Calculated properties

Task: estimate the PBE result for In8AsP3Sb4 (space group P3m1).
Answer: ρ 5.147 g/cm^3, mean nearest-neighbor separation 2.673 Å, length of lattice vector a 8.924 Å, lattice parameter c 7.361 Å, average nearest-neighbor distance around P (CN = 4) 2.652 Å and average nearest-neighbor distance around As (CN = 4) 2.727 Å

Task: estimate the PBEsol result for Al3InP2Sb2 (space group Fmm2).
Answer: ρ 4.047 g/cm^3, mean nearest-neighbor separation 2.489 Å, length of lattice vector a 8.314 Å, b-axis length 8.372 Å, lattice parameter c 11.82 Å and average nearest-neighbor distance around In (CN = 4) 2.676 Å

Q: What does r²SCAN give for Ba2MnCoO6 (space group P-3m1)?
A: The ρ is 6.011 g/cm^3, the mean nearest-neighbor separation is 2.076 Å, the length of lattice vector a is 5.682 Å, the lattice parameter c is 4.787 Å, the average nearest-neighbor distance around Co (CN = 6) is 1.881 Å and the average nearest-neighbor distance around Mn (CN = 6) is 1.900 Å.

Task: estimate the PBEsol result for Pd3PtSe8 (space group R-3).
Answer: ρ 8.218 g/cm^3, mean nearest-neighbor separation 2.538 Å, length of lattice vector a 8.666 Å, lattice parameter c 10.68 Å, average nearest-neighbor distance around Pd (CN = 6) 2.561 Å and average nearest-neighbor distance around Pt (CN = 6) 2.541 Å

Task: estimate the r²SCAN result for ordered Hf0.25Ti0.75O2 (space group I-42m).
Answer: ρ 6.132 g/cm^3, mean nearest-neighbor separation 1.899 Å, length of lattice vector a 4.847 Å, lattice parameter c 10.38 Å and average nearest-neighbor distance around Ti (CN = 4) 1.895 Å

Task: estimate the PBEsol result for ordered Na0.5Li0.5H (space group P4/mmm).
Answer: ρ 1.197 g/cm^3, mean nearest-neighbor separation 2.224 Å, average nearest-neighbor distance around Na (CN = 6) 2.229 Å and average nearest-neighbor distance around Li (CN = 6) 2.229 Å

Q: What does LDA give for TiNbMn4 (space group P63mc)?
A: The ρ is 8.225 g/cm^3, the mean nearest-neighbor separation is 2.439 Å, the length of lattice vector a is 4.672 Å, the lattice parameter c is 7.702 Å and the average nearest-neighbor distance around Mn (CN = 6) is 2.355 Å.

Task: estimate the PBEsol result for ZnCd4S4Te (space group I-4m2).
Answer: ρ 5.085 g/cm^3, mean nearest-neighbor separation 2.506 Å, length of lattice vector a 4.143 Å, lattice parameter c 29.33 Å, average nearest-neighbor distance around Zn (CN = 4) 2.377 Å and average nearest-neighbor distance around Cd (CN = 4) 2.585 Å

Task: estimate the PBEsol result for SrCa4La3 (space group Im-3m).
Answer: ρ 3.528 g/cm^3, mean nearest-neighbor separation 3.703 Å, length of lattice vector a 8.553 Å, average nearest-neighbor distance around Sr (CN = 8) 3.703 Å and average nearest-neighbor distance around La (CN = 8) 3.703 Å

Q: What does PBEsol give for ordered InSe0.125S0.875 (space group Cm)?
A: The ρ is 5.452 g/cm^3, the mean nearest-neighbor separation is 2.526 Å, the length of lattice vector a is 8.770 Å, the b-axis length is 7.930 Å, the lattice parameter c is 10.71 Å and the conventional-cell β is 90.13 degrees.

Q: What does PBEsol give for Pd3PtHg2Te6 (space group C2/m)?
A: The ρ is 9.707 g/cm^3, the mean nearest-neighbor separation is 2.669 Å, the length of lattice vector a is 13.70 Å, the b-axis length is 7.902 Å, the lattice parameter c is 5.312 Å and the conventional-cell β is 90.48 degrees.

Q: What does PBEsol give for Hf2TiSnO8 (space group Immm)?
A: The ρ is 7.623 g/cm^3, the mean nearest-neighbor separation is 2.006 Å, the length of lattice vector a is 6.300 Å, the b-axis length is 6.684 Å, the lattice parameter c is 6.740 Å and the average nearest-neighbor distance around Ti (CN = 6) is 1.982 Å.

Q: What does PBE give for Ti2TaVO8 (space group P1)?
A: The ρ is 5.733 g/cm^3, the mean nearest-neighbor separation is 1.921 Å, the length of lattice vector a is 4.680 Å, the b-axis length is 5.564 Å, the lattice parameter c is 5.574 Å and the average nearest-neighbor distance around V (CN = 6) is 2.004 Å.

Task: estimate the PBEsol result for ordered In0.8Al0.2As0.6P0.2Sb0.2 (space group P1).
Answer: ρ 5.222 g/cm^3, mean nearest-neighbor separation 2.530 Å, length of lattice vector a 6.039 Å, b-axis length 7.375 Å, lattice parameter c 7.395 Å and average nearest-neighbor distance around P (CN = 4) 2.517 Å

Q: What does PBEsol give for CuAu-ordered InGaP2 (space group P-4m2)?
A: The ρ is 4.515 g/cm^3, the mean nearest-neighbor separation is 2.418 Å, the average nearest-neighbor distance around In (CN = 4) is 2.523 Å and the average nearest-neighbor distance around Ga (CN = 4) is 2.383 Å.

Task: estimate the PBE result for Si2GeC (space group P-4m2).
Answer: ρ 3.812 g/cm^3, mean nearest-neighbor separation 2.084 Å, average nearest-neighbor distance around Ge (CN = 4) 2.322 Å and average nearest-neighbor distance around C (CN = 4) 2.004 Å

Task: estimate the PBEsol result for Ta3Nb2CrN6 (space group P3).
Answer: ρ 11.00 g/cm^3, mean nearest-neighbor separation 2.059 Å, length of lattice vector a 5.140 Å, lattice parameter c 5.705 Å, average nearest-neighbor distance around Nb (CN = 3) 2.085 Å and average nearest-neighbor distance around Cr (CN = 3) 2.092 Å

Task: estimate the PBEsol result for Ca2Mg2OF6 (space group Pmmn).
Answer: ρ 3.166 g/cm^3, mean nearest-neighbor separation 2.079 Å, length of lattice vector a 7.020 Å, b-axis length 7.441 Å, lattice parameter c 5.197 Å and average nearest-neighbor distance around Mg (CN = 7) 2.190 Å

Task: estimate the LDA result for KRbSn2O3 (space group R-3m).
Answer: ρ 4.673 g/cm^3, mean nearest-neighbor separation 2.293 Å, length of lattice vector a 5.948 Å, lattice parameter c 14.27 Å, average nearest-neighbor distance around Rb (CN = 6) 2.933 Å and average nearest-neighbor distance around K (CN = 6) 2.974 Å

Task: estimate the PBEsol result for Cu4BiSb3S8 (space group Pm).
Answer: ρ 5.553 g/cm^3, mean nearest-neighbor separation 2.326 Å, length of lattice vector a 6.046 Å, b-axis length 3.791 Å, lattice parameter c 14.15 Å and conventional-cell β 90.01 degrees

Q: What does PBE give for ScInAl2O6 (space group R3)?
A: The ρ is 4.849 g/cm^3, the mean nearest-neighbor separation is 1.983 Å, the length of lattice vector a is 5.170 Å, the lattice parameter c is 13.74 Å, the average nearest-neighbor distance around In (CN = 6) is 2.203 Å and the average nearest-neighbor distance around Sc (CN = 6) is 2.121 Å.

Q: What does r²SCAN give for CaH2GeO4 (space group I-42d)?
A: The ρ is 3.630 g/cm^3, the mean nearest-neighbor separation is 1.430 Å, the length of lattice vector a is 7.090 Å, the lattice parameter c is 6.506 Å and the average nearest-neighbor distance around Ca (CN = 8) is 2.509 Å.

Q: What does r²SCAN give for Hf3Rh3Si2Ge (space group P-6)?
A: The ρ is 11.38 g/cm^3, the mean nearest-neighbor separation is 2.562 Å, the length of lattice vector a is 6.511 Å, the lattice parameter c is 3.867 Å, the average nearest-neighbor distance around Ge (CN = 9) is 2.693 Å and the average nearest-neighbor distance around Si (CN = 9) is 2.613 Å.

Task: estimate the r²SCAN result for LaZn3O4 (space group P-43m).
Answer: ρ 5.764 g/cm^3, mean nearest-neighbor separation 2.081 Å, length of lattice vector a 4.862 Å, average nearest-neighbor distance around Zn (CN = 4) 2.051 Å and average nearest-neighbor distance around La (CN = 4) 2.292 Å

Q: What does PBEsol give for Gd2ThFe9 (space group R3m)?
A: The ρ is 9.986 g/cm^3, the mean nearest-neighbor separation is 2.545 Å, the length of lattice vector a is 5.009 Å, the lattice parameter c is 24.09 Å, the average nearest-neighbor distance around Th (CN = 16) is 3.015 Å and the average nearest-neighbor distance around Gd (CN = 16) is 3.038 Å.

Task: estimate the r²SCAN result for ordered Sn0.25Si0.125Ge0.625 (space group P-42m).
Answer: ρ 5.167 g/cm^3, mean nearest-neighbor separation 2.495 Å, length of lattice vector a 5.853 Å, lattice parameter c 5.897 Å, average nearest-neighbor distance around Si (CN = 4) 2.447 Å and average nearest-neighbor distance around Sn (CN = 4) 2.614 Å

Q: What does PBEsol give for WHf3O8 (space group C222)?
A: The ρ is 8.727 g/cm^3, the mean nearest-neighbor separation is 2.032 Å, the length of lattice vector a is 5.635 Å, the b-axis length is 10.16 Å, the lattice parameter c is 5.632 Å and the average nearest-neighbor distance around Hf (CN = 6) is 2.072 Å.

Task: estimate the PBEsol result for ordered TiTa0.5Nb0.5O4 (space group Immm).
Answer: ρ 6.225 g/cm^3, mean nearest-neighbor separation 1.989 Å, length of lattice vector a 5.950 Å, b-axis length 6.615 Å, lattice parameter c 6.744 Å and average nearest-neighbor distance around Ta (CN = 6) 2.008 Å

Task: estimate the rev-vdW-DF2 result for RhAsSe3 (space group C2/m).
Answer: ρ 6.099 g/cm^3, mean nearest-neighbor separation 2.490 Å, length of lattice vector a 6.536 Å, b-axis length 11.27 Å, lattice parameter c 6.470 Å and conventional-cell β 108.7 degrees

Q: What does PBEsol give for ordered Sc0.4In0.2Al0.2Ga0.2N (space group Imm2)?
A: The ρ is 5.824 g/cm^3, the mean nearest-neighbor separation is 2.134 Å, the length of lattice vector a is 3.092 Å, the b-axis length is 4.448 Å, the lattice parameter c is 15.40 Å and the average nearest-neighbor distance around Al (CN = 6) is 2.130 Å.

Q: What does PBE give for YCd4SbS2O2 (space group P4/mmm)?
A: The ρ is 5.751 g/cm^3, the mean nearest-neighbor separation is 2.473 Å, the length of lattice vector a is 5.100 Å, the lattice parameter c is 8.396 Å, the average nearest-neighbor distance around O (CN = 4) is 2.431 Å and the average nearest-neighbor distance around S (CN = 4) is 2.570 Å.

Q: What does PBEsol give for Si3Ge3N8 (space group C2)?
A: The ρ is 4.714 g/cm^3, the mean nearest-neighbor separation is 1.763 Å, the length of lattice vector a is 9.365 Å, the b-axis length is 6.638 Å, the lattice parameter c is 6.576 Å and the conventional-cell β is 134.4 degrees.